First-principles data

| Formula | Symmetry | Theory | Shortest distance from Zn to its first shell of neighbours [Å] | Longest distance from Zn to its first shell of neighbours [Å] |
|---|---|---|---|---|
| C6H16ClIN2Zn | C2/c | r2SCAN+D3(BJ) | 2.090 | 2.219 |
| Mg4ZnSeTe4 | Cm | HSE06 | 2.498 | 2.686 |
| Rb3KZn2Pb2 | Pm | r²SCAN | 2.654 | 2.660 |